First-principles data

Co3Cu2 in P-3m1, +3.6% uniaxial strain along [0001] by BLYP → density of states within about 0.2 eV of the Fermi energy 0.700 states/eV per atom, spin polarization around the Fermi energy -53.46 %, largest atomic spin magnetic moment 1.552 Bohr magnetons
tetragonal MgSnZn2O4 in P-42m, under uniaxial strain of +1.6% in the [001] direction, other dimensions fixed by DFT-PBEsol (remark: doubtful) → electron band mass 0.41 m_0
Ba2Ag2PBi in P-6m2, +1.5% biaxial strain in the (11-20) plane by PET-MAD-S 1.6 (machine-learned potential) → atomic volume 30.3 A^3/atom
cubic ScN, ε_biax = -3% in the (001) plane by TPSS → energy difference ΔE with respect to the unstrained lattice 35.53 meV/atom, mean biaxial stress (tension positive) -17.11 GPa